Q: What does DD-PBE0 on HSE06 geometries give for B on Ga's site next to Mg on Ga's site in wurtzite GaN (P63mc) (charge 0, spin 1/2, about C1 symmetry, nucleus: Ga with 4 N at 1.88 to 1.95 Å, 1.94 Å from the atom with the most spin)?
A: The nuclear quadrupole coupling constant (NQCC) of gallium-69 is -19.3 MHz and the integrated spin magnetization in the atom's Voronoi volume is -0.004 electrons.